Calculated properties

| Compound | Symmetry | Theory | Result |
|---|---|---|---|
| titanium cobalt rhodium antimonide Ti2CoRhSb2 | Pm | r2SCAN shifted to the HSE06 gap | refractive index in the long-wavelength limit 4.15; high-frequency dielectric constant 17.2; real refractive index (589 nm) 6.35; long-wavelength birefringence 0.035; birefringence at 589 nm 0.066; E_onset (direct absorption, α = 1/μm) 1.78 eV |
| Bi2TeO6 | P2_1/c | GW (G0W0 from r2SCAN) | theoretical lowest direct bandgap 5.61 eV; quasiparticle weight at the valence band maximum 0.76; renormalisation factor Z at the conduction-band minimum 0.82; theoretical energy gap including spin-orbit interaction 5.14 eV; theoretical minimum direct band gap with spin-orbit coupling 5.20 eV |
| Mn(BH4)2 | I4_1/acd | DFT (r2SCAN) | elastic tensor component C11 44.9 GPa; elastic tensor component C12 14.6 GPa; elastic tensor component C13 25.9 GPa; elastic tensor component C33 62.7 GPa; elastic tensor component C44 21.8 GPa; elastic tensor component C66 7.6 GPa |
| Mg-Pt-Au compound Mg8Pt2Au | Immm | DFT (r2SCAN) | electronic DOS at the Fermi energy 0.32 per eV per atom |
| cesium thallium titanium telluride CsTlTiTe3 | C2/c | r2SCAN+rVV10 | zz component of the Ti electric-field-gradient tensor in its principal axis system -2.15 ×10²¹ V/m²; Ti quadrupolar asymmetry parameter ηQ 0.63; magnitude of CQ(Ti) 12.8 MHz; highest pure quadrupole resonance frequency of titanium 2.64 MHz |
| Hf3TiC4 | Cmmm | DFT (r2SCAN) | ε″ (interband, 0.5 eV) 27; ε″ (interband, 0.75 eV) 32; ε″ (interband, 1 eV) 25; ε″ (interband, 1.25 eV) 20; ε″ (interband, 1.5 eV) 17; ε″ (interband, 2 eV) 15 |
| VSb(PO4)2 | P2_1/m | r2SCAN+U | valence-band hole effective mass at an angle of 4° to a 23 m0; b-axis hole effective mass 40 m0 |
| bismuth selenide BiSe2 | P1 | r2SCAN+rVV10 shifted to the HSE06 gap | theoretical energy difference ΔE (absorption onset minus band gap) 0.32 eV; E_onset (direct absorption, α = 10/μm) 1.77 eV; direct-transition absorption coefficient α(589 nm) 23 per μm; photovoltaic efficiency limit of a 0.5 μm film from direct optical transitions 22.8 % |
| Sb3Te2 | R-3m | r2SCAN+rVV10 | average volume per atom 31 Å^3/atom |
| barium iron sulfide Ba2FeS3 | Pnma | r2SCAN+rVV10 | average Bader volume of Ba 26.3 Å3; average Bader volume of Fe 13.3 Å3; average Bader volume of S 30.5 Å3 |
| Y3Te2Se2 | C2/m | r2SCAN+rVV10 | average Bader volume of Y 16.0 Å3; average Bader volume of Te 44.1 Å3; average Bader volume of Se 34.3 Å3 |
| hexagonal close-packed Os | - | DFT (r2SCAN) | optical reflectivity R at 450 nm 63 %; optical reflectivity R at 550 nm 49 %; optical reflectivity R at 633 nm 51 %; optical reflectivity R at 650 nm 51 % |
| silver copper iron fluoride AgCuFeF6 | C2/c | r2SCAN+U | ΔEf -2.0 eV atom⁻¹ |
| Sr2Pt4P3 | I-4m2 | DFT (r2SCAN) | shortest Pt–P bond length 2.34 Å; shortest Sr–P bond length 3.13 Å |
| PbTi(BO3)2 | R-3 | DFT (r2SCAN) | average volume per atom 11 Å^3/atom |
| NiTc2O8 | P-3m1 | r2SCAN+U+rVV10 shifted to the HSE06 gap | E_onset (direct absorption, α = 1/μm) 4.24 eV; theoretical energy difference ΔE (absorption onset minus band gap) 0.06 eV; E_onset (direct absorption, α = 10/μm) 4.38 eV; direct-transition absorption coefficient α(589 nm) 0.00 per μm; photovoltaic efficiency limit of a 0.5 μm film from direct optical transitions 0.0 % |
| Ba3In2Sn9 | Immm | DFT (r2SCAN) | Ba 5d partial density of states at the Fermi level per eV per Ba atom 0.30; In 5s partial density of states at the Fermi level per eV per In atom 0.12; In 5p partial density of states at the Fermi level per eV per In atom 0.22; Sn 5s partial density of states at the Fermi level per eV per Sn atom 0.075; Sn 5p partial density of states at the Fermi level per eV per Sn atom 0.30 |
| Sc2CPo | P6_3/mmc | DFT (r2SCAN) | average volume per atom 19 Å^3/atom |
| Cs4HSeBr | I4mm | r2SCAN+rVV10 shifted to the HSE06 gap | E_onset (direct absorption, α = 1/μm) 3.03 eV; theoretical energy difference ΔE (absorption onset minus band gap) 0.11 eV; E_onset (direct absorption, α = 10/μm) 3.93 eV; direct-transition absorption coefficient α(589 nm) 0.00 per μm; photovoltaic efficiency limit of a 0.5 μm film from direct optical transitions 3.9 % |
| CaMnP2 | P4/nmm | DFT (r2SCAN) | largest local spin moment inside an integration sphere 3.49 μ_B |
| Sc-Ru-Pd-Cu compound Sc4Ru2PdCu | R-3m | DFT (r2SCAN) | 3d-projected electron count per Sc site in the occupied bands 1.8; mean energy of the filled scandium 3d states measured from the Fermi level -2.22 eV; 4d-projected electron count per Ru site in the occupied bands 7.6; mean energy of the filled ruthenium 4d states measured from the Fermi level -2.03 eV; 4d-projected electron count per Pd site in the occupied bands 9.2; mean energy of the filled palladium 4d states measured from the Fermi level -3.94 eV |
| Ag3Cl4F | Cc | r2SCAN+rVV10 | hole effective mass at 6 degrees from the crystallographic c direction 1.3 m0; hole effective mass at 6 degrees from the direction perpendicular to the bc plane 2.6 m0; b-axis hole effective mass 3.2 m0 |
| CuSeS | P2/m | DFT (r2SCAN) | average interband ε₂ between 800 and 2500 nm 11 |
| potassium silver cadmium bromide K2AgCdBr5 | Cmc2_1 | r2SCAN+rVV10 | hole effective mass along the a axis 1.8 m0; c-axis hole mass mh,c 4.7 m0; b-axis hole effective mass 41 m0 |